Simulation summary

Ag12 Hg1 S6 (R$\bar{3}$) by r2SCAN+rVV10 → E$_f$ -0.1 eV/atom
Ca2Zr3O8 (C2/m) by r2SCAN → E$_f$ -3.6 eV/atom
Al1 Ba3 Sb3 (Cmce) by r2SCAN+rVV10 → E$_f$ -1.1 eV/atom
La1 Te3 (Cmcm) by r2SCAN+rVV10 → E$_f$ -1.3 eV/atom
LuGa7(BF4)8 (I-42m) by r2SCAN → E$_f$ -2.6 eV/atom
Y5Se6 (C2/m) by r2SCAN → E$_f$ -2.1 eV/atom
Bi3 Br4 La1 O4 (C2/m) by r2SCAN+rVV10 → E$_f$ -1.8 eV/atom
CaPtCu (Pnma) by r2SCAN+rVV10 → E$_f$ -0.6 eV/atom
NiBe8Si7As12P4 (P1) by r2SCAN → E$_f$ -0.3 eV/atom
As1 Pr1 Te1 (Pnma) by r2SCAN+rVV10 → E$_f$ -1.4 eV/atom
YV6Sn6 (P6/mmm) by r2SCAN → E$_f$ -0.3 eV/atom
Bi1 Cu8 Ge4 Mg4 Te15 (Cm) by HSEsol → E$_f$ -0.3 eV/atom